First-principles data

C2H5/RuAl(100) (Al-terminated, Al precoverage 9.3 nm⁻²), 1.07 nm² cell by rev-vdW-DF2 → q_Bader(ads) -0.69 e, work-function difference between the surface with and without the adsorbate -0.04 eV, highest-frequency harmonic mode of the adsorbate 2964 cm-1
product complex for the gas-phase ligand-exchange reaction MoF5 + AlCl3 → MoClF4 + AlCl2F, doublet by PW6B95-D3(BJ)//ωB97X-D3(BJ) (ωB97X-V for some structures) (remark: not checked against measurements) → H(298 K) − ΣH(free reactants, 298 K) -180.4 kJ/mol
bare Rh(111), surface Rh atom (bonded to 9 Rh, and to P and Cl of the adsorbate; 0.2 Å above the adsorbate-free surface's top heavy atom) beside reacted PCl3 (split into P (on Rh) and 3 × Cl (on Rh)), coverage 1.01 per nm² by r2SCAN+rVV10 (remark: other products may be lower) → smallest bond length d(Rh–Rh) 2.71 angstrom, d_max(Rh–Rh) 2.79 angstrom, Rh(surface)-P(adsorbate) bond distance 2.29 angstrom, Rh(surface)-Cl(adsorbate) bond distance 2.48 angstrom
hydroxylated m-ZrO2(-111) at a bridging OH coverage of 4.5 nm⁻², C atom (in C6H18N3O3Zr; bonded to 2 H, N and O) of the adsorbed product of the step O-Zr(NMe2)3* + O3 → O-Zr(NMe2)2(NMeCH2-OOOH)* (earlier: Zr(NMe2)4 binds at O-H and loses NMe2 as HNMe2), coverage 0.75 per nm² by PBEsol ΔSCF on r2SCAN+rVV10 geometries (remark: not checked against measurements; the product may have lower forms) → C 1s BE shift vs. C bonded to 3 H and N in TDMAZ vapor 0.72 eV
gas-phase reaction [ZnCl(NEt2)]2 → 2 ZnCl(NEt2) by a collision-limit estimate on ωB97M(2)//PBE0-D3(BJ) (remark: not checked against measurements) → upper bound on log10(k∞/s⁻¹) at 200 °C 0.6, upper bound on log10(k∞/s⁻¹) at 300 °C 4.0, upper bound on log10(k∞/s⁻¹) at 400 °C 6.3
*MoO(OH)Br2 → *MoO2Br2 + *H on Mo3Si(110) (Si-terminated) by optB88-vdW//rev-vdW-DF2 (remark: this method puts whole depositions too far uphill) → ΔE_rxn (species adsorbed separately) -0.05 eV
Mo6/Ta(110), lowest form found, unreacted with the surface by RPBE (remark: the same calculation in r2SCAN+rVV10 missed its lab check) → energy gain per atom on clustering of isolated adatoms (positive if clustering is favourable) 0.49 eV, detachment energy of one atom to an isolated adatom 0.76 eV, excess energy per atom relative to the bulk metal 0.46 eV, per-atom atomization energy of the supported cluster, to free atoms and the bare surface 5.19 eV, fragmentation energy into adsorbed clusters of 4 and 2 atoms 0.75 eV, fragmentation energy into adsorbed clusters of 3 and 3 atoms 1.03 eV
zinc-blende AlP in F-43m, C on P's site by HSE06 (remark: not checked against measurements) → highest stable charge state 0.00 e, lowest value of q among the stable charge states -1 e
HfO2 in Pca21, interstitial Mn, in the lowest form on its migration path by HSE06 (remark: depends on the cell's size; not checked against measurements) → defect relaxation volume in charge state +3 at E_F = E_VBM 18.2 Å^3, V_rel (q = +3, E_F = CBM) 22.4 Å^3
Si substituting for Mo at the asymmetric 60° grain boundary (-9 3 4)/(-5 -1 20) in C11b MoSi2, lowest arrangement found, 1.66 antisite atoms per nm² by r2SCAN (remark: not checked against measurements) → per-antisite average segregation energy relative to a bulk MoSi2 substitutional site (negative values favour segregation) -5.00 eV
wurtzite AlN alloyed with Mg and Si at 8.33% and 8.33% of the cation sites, respectively, (0001) film at 0% biaxial strain, one quasi-random Al40Mg4Si4N48 cell by r2SCAN+rVV10 (remark: not checked against measurements) → a-axis length 3.109 angstrom, lattice constant c 4.983 angstrom
bare a-InGaZnO4, Zr atom (in C9H17N2Zr; bonded to 2 N and 5 C, and to O of the surface) of reacted ZrCp(NMe2)3 (split into C9H17N2Zr (on O and Zn) and C2H6N (on Ga)), coverage 0.86 per nm² by r2SCAN ΔSCF on r2SCAN+rVV10 geometries (remark: not checked against measurements; one small patch, and a learned potential made the glass; other products may be lower; less sure, as electrons probably drifted into a level that the hole pulls down; less sure for a transition metal in a compound) → core-level Zr 3d5/2 binding-energy shift (relative to Zr bonded to 3 N and 5 C in gaseous ZrCp(NMe2)3) 2.02 eV, final-state (screening) part of the Zr 3d5/2 shift (relative to Zr bonded to 3 N and 5 C in gaseous ZrCp(NMe2)3) -0.86 eV